Computed values

Formula	Space group	Method	Result
ScFeGa	Imma, No. 74	r²SCAN	unscreened plasma energy of free electrons 3.83 eV; least unscreened plasma energy over polarisations 3.07 eV; lowest plasmon 15.50 eV; plasmonic quality −ε1/ε2 at 633 nm 0.13; sunlight absorbed by an opaque piece 43 %; daylight through a 10 nm film 30 %
Sr₂IrZn₂	C2/m, No. 12	r²SCAN	unscreened plasma energy of free electrons 2.91 eV; least unscreened plasma energy over polarisations 2.24 eV; lowest plasmon 11.04 eV; plasmonic quality −ε1/ε2 at 633 nm 0.07; sunlight absorbed by an opaque piece 45 %; daylight through a 10 nm film 30 %
Hf2IrB2	P4/mbm	r²SCAN	unscreened plasma energy of free electrons 4.30 eV; least unscreened plasma energy over polarisations 3.26 eV; lowest plasmon 19.42 eV; sunlight absorbed by an opaque piece 48 %; daylight through a 10 nm film 29 %; width of hyperbolic range 0.00 eV
Y₃Ir₃Al	Cmcm, No. 63	r²SCAN	unscreened plasma energy of free electrons 2.91 eV; least unscreened plasma energy over polarisations 2.10 eV; lowest plasmon 12.91 eV; plasmonic quality −ε1/ε2 at 633 nm 0.19; sunlight absorbed by an opaque piece 44 %; daylight through a 10 nm film 31 %
MgCoNiSn	F4̄3m, No. 216	r²SCAN	unscreened plasma energy of free electrons 5.74 eV; lowest plasmon 15.73 eV; sunlight absorbed by an opaque piece 46 %; daylight through a 10 nm film 31 %; mean interband ε2 from 800 to 2500 nm 9.0
Ir₂InAl	P4/mmm, No. 123	r²SCAN	unscreened plasma energy of free electrons 6.12 eV; least unscreened plasma energy over polarisations 5.73 eV; lowest plasmon 19.55 eV; sunlight absorbed by an opaque piece 43 %; daylight through a 10 nm film 37 %; width of hyperbolic range 0.00 eV
Sr2PtAgAl4	Amm2	r²SCAN	unscreened plasma energy of free electrons 4.29 eV; least unscreened plasma energy over polarisations 3.62 eV; lowest plasmon 12.51 eV; plasmonic quality −ε1/ε2 at 633 nm 0.33; sunlight absorbed by an opaque piece 41 %; daylight through a 10 nm film 39 %
La₂Pd₈As	Amm2, No. 38	r²SCAN	unscreened plasma energy of free electrons 2.88 eV; least unscreened plasma energy over polarisations 2.06 eV; plasmonic quality −ε1/ε2 at 633 nm 0.11; sunlight absorbed by an opaque piece 42 %; daylight through a 10 nm film 22 %; width of hyperbolic range 0.00 eV